| Formula | Space group | Theory | Remark | Photon energy at which the direct absorption coefficient reaches 1 μm⁻¹ [eV] | Computed E_onset − Eg [eV] | Photon energy at which the direct absorption coefficient reaches 10 μm⁻¹ [eV] | Optical absorption coefficient for vertical transitions at a wavelength of 589 nm [per μm] | Theoretical maximum power conversion efficiency of a 0.5 μm thick solar cell from direct absorption [%] |
|---|---|---|---|---|---|---|---|---|
| Br6 K2 Na1 Rb3 | #12 | r²SCAN+rVV10 shifted to the HSE06 gap | - | 5.49 | 0.02 | 6.26 | 0.00 | 0.0 |
| K3SeBrF6 | P4/mbm | r²SCAN shifted to the HSE06 gap | - | 5.51 | 0.05 | 5.56 | 0.00 | 0.0 |
| H1 O12 P4 Sm1 | #2 | r²SCAN shifted to the HSE06 gap | 4f levels left out | 8.47 | 0.56 | 8.66 | 0.00 | 0.0 |
| Ag1 H1 N2 O6 | #15 | r²SCAN+rVV10 shifted to the HSE06 gap | - | 4.62 | 0.10 | 4.65 | 0.00 | 0.0 |
| F4 Na1 O2 Re1 | #113 | r²SCAN+rVV10 shifted to the HSE06 gap | - | 5.05 | 0.00 | 5.94 | 0.00 | 0.0 |
| Rb2Li3GaO4 | Ibam | r²SCAN shifted to the HSE06 gap | - | 5.48 | 0.16 | 6.00 | 0.00 | 0.0 |
| Au2 O4 Sr1 | #88 | r²SCAN shifted to the HSE06 gap | - | 3.64 | 0.39 | 4.27 | 0.00 | 1.1 |
| Ag1 As1 F4 O1 | #14 | r²SCAN shifted to the HSE06 gap | - | 4.23 | 0.57 | 6.60 | 0.00 | 0.1 |
| Br3 Cs1 V1 | #194 | r²SCAN+U+rVV10 shifted to the HSE06 gap | - | 4.31 | 0.22 | 5.23 | 0.00 | 0.0 |
| As2 F12 Mn1 | #2 | r²SCAN+U+rVV10 shifted to the HSE06 gap | - | 5.93 | 0.50 | 6.32 | 0.00 | 0.0 |
| F7 Fe3 O1 | #9 | r²SCAN+U shifted to the HSE06 gap | - | 4.02 | 0.01 | 4.32 | 0.00 | 0.0 |
| NaY(IO3)4 | Cc | r²SCAN+rVV10 shifted to the HSE06 gap | - | 4.75 | 0.14 | 5.11 | 0.00 | 0.0 |
| Cd1 F6 Tl1 V1 | #74 | r²SCAN+U shifted to the HSE06 gap | - | 4.57 | 0.92 | 5.95 | 0.00 | 0.1 |
| Na6(PO4)2·H2O | #15 | r²SCAN shifted to the HSE06 gap | - | 7.49 | 1.03 | 8.05 | 0.00 | 0.0 |
| Cd1 Cs2 F6 Tl2 | #12 | r²SCAN shifted to the HSE06 gap | - | 5.12 | 0.19 | 5.34 | 0.00 | 0.0 |
| HoHP4O12 | P21/c | r²SCAN shifted to the HSE06 gap | 4f levels left out | 8.40 | 0.68 | 9.08 | 0.00 | 0.0 |
| F8 Ni2 Pd1 | #12 | r²SCAN+U shifted to the HSE06 gap | - | 3.18 | 0.03 | 3.27 | 0.00 | 2.9 |
| NaCo2Mo2O10H3 | C2/m | r²SCAN+U shifted to the HSE06 gap | - | 4.13 | 0.14 | 4.35 | 0.00 | 0.0 |
| Zn8O2(BO3)3(OH)3 | R32 | r²SCAN shifted to the HSE06 gap | - | 4.58 | 0.16 | 6.41 | 0.00 | 0.0 |
| Nb2 O8 Rb3 Y1 | #164 | r²SCAN shifted to the HSE06 gap | - | 6.04 | 0.10 | 6.47 | 0.00 | 0.0 |
| Co4 Nb2 O9 | #165 | r²SCAN+U shifted to the HSE06 gap | - | 3.53 | 0.04 | 4.19 | 0.00 | 1.2 |
| As1 Ca6 I3 N2 | #12 | r²SCAN+rVV10 shifted to the HSE06 gap | - | 2.98 | 0.14 | 3.29 | 0.00 | 4.8 |
| Al1 H6 Li1 Rb2 | #164 | r²SCAN shifted to the HSE06 gap | - | 5.07 | 1.53 | 5.65 | 0.00 | 0.0 |
| Ge1 O3 Sn1 | #148 | r²SCAN shifted to the HSE06 gap | - | 3.53 | 0.73 | 4.39 | 0.00 | 1.1 |
| C32H26CuN8O10 | #2 | r²SCAN+rVV10 shifted to the HSE06 gap | - | 4.18 | 0.42 | 4.46 | 0.00 | 0.0 |
| F6 Mn1 Sr1 | #163 | r²SCAN+U shifted to the HSE06 gap | - | 5.79 | 0.10 | 6.43 | 0.00 | 0.0 |
| Be2 Cs1 H2 P1 | #63 | r²SCAN shifted to the HSE06 gap | - | 4.02 | 0.77 | 4.33 | 0.00 | 0.2 |
| CsUO3Cl | P21/m | r²SCAN shifted to the HSE06 gap | - | 3.87 | 0.08 | 4.25 | 0.00 | 0.1 |
| At1 H1 Na2 | #129 | r²SCAN shifted to the HSE06 gap | - | 4.00 | 0.03 | 4.57 | 0.00 | 0.0 |
| Na2GeTeO6 | P-31c | r²SCAN shifted to the HSE06 gap | - | 5.28 | 0.42 | 5.64 | 0.00 | 0.0 |
| Ag2 Ca1 Cl6 Na2 | #12 | r²SCAN+rVV10 shifted to the HSE06 gap | - | 5.24 | 0.64 | 6.49 | 0.00 | 0.0 |
| Ca2 Cl6 Li1 Tl1 | #146 | r²SCAN+rVV10 shifted to the HSE06 gap | - | 5.22 | 0.03 | 5.71 | 0.00 | 0.0 |